hexagonal MgFBr (P63/mmc, no. 194) by DFT-PBEsol → average volume per atom 23.0 Å³ per atom
orthorhombic PtNiAl2 (Pmn21, no. 31), -1.5% uniaxial strain along [010] by DFT-PBE → average volume per atom 14.0 Å³ per atom
rocksalt magnesium selenide, +1.2% biaxial strain in the (111) plane by DFT-PBEsol → a-axis lattice constant 5.478 Å, mass per unit volume 4.173 g cm⁻³, average nearest-neighbor distance 2.739 Å, minimum distance from Se to its nearest neighbors 2.739 Å, distance from Se to its farthest first-shell neighbor 2.739 Å, out-of-plane strain ε⊥ for the (111) orientation -0.715 %; vs experiment: unstrained MgSe (rock salt, Fm-3m): density = 4.21 g/cm³; unstrained MgSe (rock-salt, Fm-3m): a = 5.45 Å (298 K)
WMoN2 (Imm2), +3.6% biaxial strain in the (001) plane, other dimensions held by DFT-PBE → density of states within about 0.2 eV of the Fermi energy 0.606 states/eV per atom, average Fermi velocity 5.176 10⁵ m/s, total energy per atom referenced to zero strain 65.87 meV atom⁻¹, mean in-plane normal stress in the tension-positive convention 26.84 GPa
orthorhombic barium metatitanate, -1.2% biaxial strain in the (001) plane by DFT-PBEsol → calculated lowest direct band-gap energy E_dir 2.393 eV; vs experiment: unstrained BaTiO3 (P4mm): smallest direct gap = 3.05 eV (298 K, optical absorption)
tetragonal La2RuAlO6 (I4/m, no. 87), +1.2% uniaxial strain along [001] by DFT-PBE → average transverse strain -0.426 %
SnGeO4 (F-43m) by LAK → formation energy -1.58 eV/atom
MoReS4, ultrathin sheet by DFT (LDA) → workfunction 4.76 eV
tetragonal MgZnO2 (P-4m2, no. 115), -2% biaxial strain in the (001) plane by SevenNet-l3i5+D3(BJ) (machine-learned potential) → average volume per atom 11.9 Å³ per atom
CuAlO2 (P4/mmm) by PBE+D3(BJ) (remark: doubtful) → unit-cell parameter c 3.220 Å
tetragonal InAuP2 (P-4m2, no. 115) by PW91 → lowest optical phonon frequency at Γ (imaginary shown as negative) 66.17 1/cm
cobaltous chloride, ultrathin sheet by PET-OMat-S (machine-learned potential) (remark: without LO-TO splitting) → highest optical phonon frequency at Γ 247 1/cm